| Crystal | Space group | Case | Method | Remark | Formation energy with Fermi level in mid gap [eV] |
|---|---|---|---|---|---|
| Sr2ZnWO6 | #14 | Zn_Sr, defect formation energy minimized over growth conditions | r²SCAN with HSE06 band edges | further charges may be stable; The perfect crystal gains by a distortion that a defect or a carrier set off in another calculation, so it is probably unstable at 0 K, and these numbers are for the undistorted form | 1.76 |
| BiO(IO3) | #29 | H_i, in equilibrium with the host's decomposition products | r²SCAN+rVV10 with HSE06 band edges | - | 0.90 |
| bridgmanite (MgSiO3) | Pnma | interstitial Mg, in the growth that favours it most | r²SCAN with HSE06 band edges | further charges may be stable | 6.68 |
| Ba2CaBi2 | #36 | La_Ca, defect formation energy minimized over growth conditions | r²SCAN+rVV10 with HSE06 band edges | - | 0.72 |
| Sr3Al3Ge2SbO14 | #150 | F_O, Wyckoff position 2d (1/3, 2/3, 0.82), most favorable growth conditions for the defect | r²SCAN with HSE06 band edges | - | 0.61 |
| RbPaS3 | #221 | P_S, defect formation energy minimized over growth conditions | r²SCAN+rVV10 with HSE06 band edges | - | 1.38 |
| β-HfMo2O8 | C2/c | interstitial H, in the growth that favours it most | r²SCAN with HSE06 band edges | - | -0.24 |
| monoclinic AgSbS2 | #15 | Sb_Ag, Wyckoff position 4e (0, 0.49, 0.25), at the chemical potential limit most favorable to the defect | r²SCAN with HSE06 band edges | - | 1.28 |
| wurtzite-stannite Cu2HgGeS4 | #31 | Sb_Ge, defect formation energy minimized over growth conditions | r²SCAN with HSE06 band edges | - | 1.14 |
| Hg2BeTe3 | #36 | Li_Be, defect formation energy minimized over growth conditions | r²SCAN+rVV10 with HSE06 band edges | - | 0.17 |
| PbB4O7 | Pmn21 | interstitial O, in the growth that favours it most | r²SCAN with HSE06 band edges | - | 4.20 |
| Ba2MgBiSb | Cmc21 | Sb vacancy, in the growth that favours it most | r²SCAN+rVV10 with HSE06 band edges | further charges may be stable | 1.26 |
| spinel Y2MgS4 | - | Cl_S, defect formation energy minimized over growth conditions | r²SCAN with HSE06 band edges | further charges may be stable | -0.78 |
| Sc4C3 | #220 | B_C, defect formation energy minimized over growth conditions | r²SCAN with HSE06 band edges | - | 1.05 |
| Sr3GeO5 | #130 | V_Sr, Wyckoff site 8f, x = 0.06, y = 0.94, z = 0.25, optimal growth conditions for forming this defect | r²SCAN with HSE06 band edges | - | 0.58 |
| Cu6NbVTe8 | #111 | Ti_Nb, defect formation energy minimized over growth conditions | r²SCAN+rVV10 with HSE06 band edges | - | -0.27 |